With rev-vdW-DF2, we obtain for Ga in place of one Mo atom 1.5 Å below the Si-terminated Mo3Si(110) surface (Ga relaxes off the site) a vertical offset of Ga above the highest atoms of the clean substrate of -0.32 Å, an off-centre displacement of the gallium atom of 1.21 Å, a nearest-neighbor Ga–Si distance of 2.39 Å, a nearest-neighbor Ga–Mo distance of 2.64 Å, a Bader effective charge of Ga of -0.05 e and a greatest distance moved by a host atom of 0.19 Å.
Calculations on a single Ga_Ru defect on a site 0.8 Å under the stepped (101̄5) surface of Ru with rev-vdW-DF2 yield a vertical offset of Ga above the highest atoms of the clean substrate of -0.49 Å, an off-centre displacement of the gallium atom of 0.33 Å, a nearest-neighbor Ga–Ru distance of 2.66 Å, a Bader effective charge of Ga of 0.32 e and a greatest distance moved by a host atom of 0.06 Å.